We ran PBEsol on HSE06 bands on n-type carriers in ordered In0.75Al0.25As (space group P-43m) and found that its μ_drift (300 K) is 9800 cm² V⁻¹ s⁻¹, its weighted carrier mobility at 300 K is 160 cm² V⁻¹ s⁻¹, its diffusivity at 300 K is 250 cm²/s, its momentum scattering time (300 K) is 390 fs, its relative contribution of the acoustic branches to electrical resistivity (nearest 5%) is 5 and its conductivity effective mass at 300 K is 0.069 m0.